| Compound | Space group | System | Method | CQ(¹¹B) [MHz] | Site spin magnetisation (Voronoi-cell integration) [electrons] |
|---|---|---|---|---|---|
| BN | F-43m | interstitial B, charge 0, spin 1/2, about C2v symmetry, nucleus: B with 1 N at 1.28 Å and 2 B at 1.55 Å, part of the defect, 1.28 Å from the atom with the most spin | r2SCAN on HSE06 geometries | 6.60 | 0.094 |